{"compound": "Mo2Te3S", "system": "sheet, +4.8% biaxial strain in its plane", "method": "Stillinger-Weber (force field)", "remark": "without LO-TO splitting", "highest phonon wavenumber at q = 0 (without LO–TO splitting) [cm⁻¹]": 444}
{"compound": "cubic perovskite rubidium magnesium trifluoride", "method": "PBEsol", "computed direct band gap [eV]": 7.298}
{"compound": "O7RuSr3Zr", "space_group": "No. 107", "system": "at 4 GPa", "method": "HSE06", "computed bandgap [eV]": 0.0}
{"compound": "Ag2AlGaS4", "space_group": "No. 82", "method": "PET-OMAD-S+D3(BJ) (machine-learned potential)", "shear modulus (VRH average) [GPa]": 15.01, "Young's modulus E in the Hill approximation [GPa]": 42.26, "single-crystal elastic constant C11 [GPa]": 95.74, "single-crystal elastic constant C12 [GPa]": 74.15, "single-crystal elastic constant C13 [GPa]": 66.87, "single-crystal elastic constant C33 [GPa]": 85.87}
{"compound": "ordered Sc0.5In0.5N", "space_group": "No. 123", "system": "-3% uniaxial strain along [110], other dimensions held", "method": "PW91", "lowest zone-center optical phonon frequency (negative if imaginary) [cm⁻¹]": 138.6}
{"compound": "ordered Sn0.5Ge0.25Si0.25", "space_group": "No. 25", "system": "-1.5% biaxial strain in the (001) plane", "method": "PBEsol", "remark": "doubtful", "N(E) within ~0.2 eV of E_F [states/eV per atom]": 0.068}
{"compound": "CoSn3Y5", "space_group": "No. 193", "method": "PBE", "maximum atom-resolved spin moment [Bohr magnetons]": 0.480}
{"compound": "C2Nb2TaW", "space_group": "No. 156", "system": "P3m1 order with 10% unlike pairs", "method": "optB86b-vdW", "N(E) within ~0.4 eV of E_F [states/eV per atom]": 0.433}
{"compound": "Al2Ni", "space_group": "No. 164", "system": "-2.4% uniaxial strain along [0001], other dimensions held", "method": "PBEsol", "N(E) within ~0.2 eV of E_F [states/eV per atom]": 0.401, "strain energy per atom [meV per atom]": 7.875, "uniaxial stress σ (positive in tension) [GPa]": -7.827}
{"compound": "ZrTi4N5", "space_group": "R-3m", "system": "+0.8% biaxial strain in the (0001) plane", "method": "LDA", "N(E) within ~0.2 eV of E_F [states/eV per atom]": 0.394, "strain energy per atom [meV per atom]": 1.972, "average in-plane normal stress (+ tensile, − compressive) [GPa]": 4.232}
{"compound": "ZrTi2N3", "space_group": "C2/c", "method": "LAK", "remark": "doubtful: it includes the strain energy of another functional's geometry", "ΔE vs. Immm order [meV per atom]": 0.563}
{"compound": "Al2As2In3P3", "space_group": "No. 8", "system": "+0.75% biaxial strain in the (001) plane", "method": "PBEsol", "maximum first-shell bond length around aluminum [Å]": 2.464, "relative change in the (001) interplanar spacing [%]": -0.671}
{"compound": "ordered Hf0.75Zr0.25O2", "space_group": "No. 115", "system": "-1.5% biaxial strain in the (100) plane, other dimensions held", "method": "PBE", "computed bandgap [eV]": 4.4}
{"compound": "strontium aluminum tantalate (Sr2AlTaO6)", "space_group": "No. 123", "system": "at 8 GPa", "method": "r2SCAN", "atomic volume [Å³ per atom]": 12}
{"compound": "CoNiAu2Sn4", "space_group": "C2/m", "method": "WC", "atomic volume [Å³ per atom]": 19}
{"compound": "FeI6Ti", "space_group": "No. 146", "method": "B3LYP", "magnetic moment [Bohr magnetons per atom]": 0.5}